| Crystal | Symmetry | Theory | Rigidity modulus [GPa] | E-modulus [GPa] | expt. |
|---|---|---|---|---|---|
| colquiriite LiCaAlF6 | - | r2SCAN+rVV10 | 40 | 102 | Young's modulus 96 GPa |
| monoclinic Mn22RuB6 | Cm | r2SCAN | 101 | 238 | - |
| tetragonal Fe3H | I4/mmm | r2SCAN | 59 | 159 | - |
| tetragonal Th4Pt4CdBi | P4/m | r2SCAN | 32 | 88 | - |
| cubic Sc6Ni8Ru8Si7 | Fm-3m | r2SCAN | 88 | 228 | - |
| tetragonal Fr2SbH | I4mm | r2SCAN+rVV10 | 3 | 8 | - |
| tetragonal Y2ScH6 | I4/mmm | r2SCAN | 62 | 150 | - |
| Co4Ga | I4/m | r2SCAN | 69 | 184 | - |
| tetragonal CdZn2BAs4 | I-42m | r2SCAN+rVV10 | 10 | 30 | - |
| hexagonal Zn2AuInO4 | P6_3/mmc | r2SCAN | 39 | 107 | - |
| tetragonal LaMn4Al8 | I4/mmm | r2SCAN | 73 | 172 | - |
| orthorhombic W2MnCoB2 | Pmn2_1 | r2SCAN | 194 | 482 | - |
| Co2Pd7Te6 | C2 | r2SCAN | 30 | 81 | - |
| monoclinic Ag2PbCdO4 | C2/m | r2SCAN | 21 | 59 | - |
| orthorhombic NbCrSn4 | F222 | r2SCAN | 40 | 102 | - |
| monoclinic Mo2O5 | Pc | r2SCAN+U | 32 | 80 | - |